{"formula": "monoclinic C6H8N2O2", "sg": "No. 14", "xc": "r²SCAN+D3(BJ)", "lowest optical phonon at the zone centre (negative if imaginary) [cm⁻¹]": 48.69}
{"formula": "trigonal CdTiTeO6", "sg": "No. 163", "xc": "PBEsol", "volume [Å³ per atom]": 12.3}
{"formula": "tetragonal Ni2AuZn", "sg": "No. 139", "case": "(001)-plane biaxial strain: -0.75%", "xc": "PBEsol", "remark": "doubtful: the average over energy may be far from the value at the Fermi level itself, and can even change the other way", "density of states within about 0.2 eV of the Fermi level [states/eV per atom]": 0.886}
{"formula": "trigonal CGe14Si", "sg": "No. 156", "xc": "SCAN", "density of states within about 0.4 eV of the Fermi level [states/eV per atom]": 0.071}
{"formula": "tetragonal Na4TeO5", "sg": "No. 79", "xc": "PBEsol", "theoretical smallest direct gap [eV]": 1.970}
{"formula": "rhombohedral Y5N", "sg": "No. 166", "xc": "LDA", "remark": "doubtful: it includes the strain energy of another functional's geometry", "energy of formation [eV per atom]": -0.64}
{"formula": "orthorhombic MnRhPd6", "sg": "No. 69", "xc": "MACE-MPA-0 (machine-learned potential)", "lowest optical phonon at the zone centre (negative if imaginary) [cm⁻¹]": 85.04}
{"formula": "orthorhombic SiSe2", "sg": "No. 72", "case": "6 GPa", "xc": "rev-vdW-DF2", "median energy of the optical transitions [eV]": 5.114}
{"formula": "tetragonal Hf4MnRh3", "sg": "No. 123", "xc": "HSE06", "density of states within about 0.2 eV of the Fermi level [states/eV per atom]": 0.405}
{"formula": "hexagonal PF3", "sg": "No. 173", "case": "2 GPa", "xc": "LDA", "remark": "doubtful", "hole mass (harmonic mean over directions) [m_e]": 9.209}
{"formula": "rhombohedral NiCo2HfO6", "sg": "No. 146", "case": "(0001)-plane biaxial strain: +2.4%", "xc": "HISS", "mean electron mass [electron masses]": 1.30}
{"formula": "As5P", "case": "ultrathin sheet", "xc": "PBEsol", "lattice constant a [Å]": 3.635, "lattice constant b [Å]": 13.23, "mean distance to the nearest neighbour [Å]": 2.414, "height between the outermost atoms [Å]": 2.602}
{"formula": "rhombohedral BaVF6", "sg": "No. 166", "xc": "SevenNet-l3i5 (machine-learned potential)", "lowest optical phonon at the zone centre (negative if imaginary) [cm⁻¹]": 40.54}
{"formula": "tetragonal Mo8Ni", "sg": "No. 139", "xc": "MACE-MPA-0 (machine-learned potential)", "energy of formation [eV per atom]": 0.09}
{"formula": "orthorhombic TaV2Si6", "sg": "No. 21", "case": "(001)-plane biaxial strain: +1.5%", "xc": "vdW-DF3-opt2", "volume [Å³ per atom]": 13.8}
{"formula": "C6H2F4", "sg": "P21/c", "case": "at 4 GPa", "xc": "r²SCAN+D3(BJ)", "longest distance from F to its first shell of neighbours [Å]": 1.340, "change in volume [%]": -16.38}
{"formula": "tetragonal CoFeAl", "sg": "No. 107", "xc": "r²SCAN-L", "net moment [μB per atom]": 1.13}
{"formula": "rhombohedral HgMg2S2Se", "sg": "No. 160", "xc": "PBEsol", "energy of formation [eV per atom]": -0.97}
{"formula": "rhombohedral Ba6Re2N6O", "sg": "No. 148", "case": "+1.6% biaxial strain in (0001), no Poisson relaxation", "xc": "PBEsol", "remark": "doubtful", "energy relative to the unstrained cell [meV/atom]": 5.458}
{"formula": "NaFeP", "sg": "P4/nmm", "case": "at 1.5 GPa", "xc": "OFR2", "density of states within about 0.2 eV of the Fermi level [states/eV per atom]": 0.397}
{"formula": "cubic ScPtCuSn", "sg": "No. 216", "xc": "r2SCAN", "volume [Å³ per atom]": 17.0}
{"formula": "orthorhombic MgLaPtIn3", "sg": "No. 51", "xc": "r2SCAN", "lattice constant a [Å]": 8.360, "lattice constant b [Å]": 4.400, "lattice constant c [Å]": 7.564, "density [g/cm³]": 8.387, "mean distance to the nearest neighbour [Å]": 2.811, "shortest distance from Mg to its first shell of neighbours [Å]": 2.598}
{"formula": "BaRhO6Br", "sg": "P312", "xc": "LDA", "mean electron mass [electron masses]": 2.18}
{"formula": "Sr2AuAsO6", "sg": "C2/m", "case": "+1.5% biaxial strain in the (010) plane", "xc": "LDA", "theoretical smallest direct gap [eV]": 1.484}